single Mo adatom on Mo(110) with a 3:1 Mo:In mixed surface layer by r2SCAN+rVV10 (remark: the added element's arrangement is assumed) → distance to the closest Mo atom at the energetically most favorable site 2.42 Å, adsorption height at the most stable site, measured from the clean surface's topmost atom 1.17 Å, Bader charge at the preferred adsorption site -0.09 e, size of the adatom's Hirshfeld spin moment at its lowest-energy binding site 0.00 Bohr magnetons